r2SCAN+D3(BJ) run on CS2 (carbon disulfide) in No. 64, at 1.5 GPa finished: mean atomic volume = 22 Å3/atom
optB88-vdW run on Cs2AgBiCl6 (cesium silver bismuth chloride) in No. 123, ordered, space group P4/mmm, 67% unlike pairs finished: calculated band-gap energy = 0.4 eV [lab value: Cs2AgBiCl6 (elpasolite (double perovskite), Fm-3m): band gap = 2.77 eV (powder, indirect)]